{"compound": "β-Si3N4(0001) functionalized with 6.0 NH2 and 6.0 NH per square nanometer", "system": "reaction Al-N-H* + TaCl5 → Al-N-TaCl4* + HCl (next cycle's ligand exchange; following N-H* + AlMe3 → N-AlMe2* + CH4 and then N-AlMe2* + NH3 → N-AlMe(NH2)* + CH4 and then N-AlMe(NH2)* + NH3 → N-Al(NH2)2* + CH4; the grafted Al is bonded to one N and two NH2 of the surface), 1.50 nm² cell", "method": "r2SCAN+rVV10", "μ_after − μ_before for the surface in this step (per cell, outward component, without any gaseous product) [e Å]": -1.08}
{"compound": "otherwise H-passivated 4H-SiC (11-20) surface", "system": "reaction SiH2Cl* + H* → SiH2* + HCl(g) (elimination from an adsorbed fragment; the group's Cl leaves with the other site's H) at two bonded surface atoms (Si-SiH2Cl and C-H), 1.07 nm² cell", "method": "r2SCAN+rVV10", "remark": "the reference surface relaxed to a lower form", "Δμ⊥ per cell (TS minus unreacted surface, positive toward vacuum) [e Å]": -0.11, "transition-state Hirshfeld charge of the reacting carbon atom [e]": -0.28, "transition-state Hirshfeld charge of the reacting hydrogen atom [e]": 0.05, "transition-state Hirshfeld charge of the reacting silicon atom [e]": 0.25, "transition-state Hirshfeld charge of the reacting chlorine atom [e]": -0.14, "μ_after − μ_before for the surface in this step (per cell, outward component, without any gaseous product) [e Å]": 0.18}
{"compound": "amorphous Ta2O5 with a surface OH density of 4.7 nm⁻²", "system": "reaction O-TaCl4* + H2O → O-TaCl3(OH)* + HCl (co-reactant's ligand exchange; following O-H* + TaCl5 → O-TaCl4* + HCl; the grafted Ta is bonded to one O of the surface; one surface proton has also moved), 1.27 nm² cell", "method": "r2SCAN+rVV10", "remark": "one patch of a glass that a learned potential made; the reference surface relaxed to a lower form", "μ_after − μ_before for the surface in this step (per cell, outward component, without any gaseous product) [e Å]": 0.38}
{"compound": "(2×1) dimer reconstruction of silicon (100) bearing one chemisorbed hydrogen atom on each dimer atom", "system": "reaction Si-H* + B(OiPr)3 → Si-B(OiPr)2* + iPrOH (ligand exchange on a hydrogen-ended surface), 1.18 nm² cell", "method": "r2SCAN+rVV10", "Δμ⊥ per cell (TS minus unreacted surface, positive toward vacuum) [e Å]": 0.90, "transition-state Hirshfeld charge of the reacting silicon atom [e]": -0.08, "transition-state Hirshfeld charge of the reacting hydrogen atom [e]": 0.12, "transition-state Hirshfeld charge of the reacting boron atom [e]": 0.26, "transition-state Hirshfeld charge of the reacting oxygen atom [e]": -0.06, "μ_after − μ_before for the surface in this step (per cell, outward component, without any gaseous product) [e Å]": 0.36}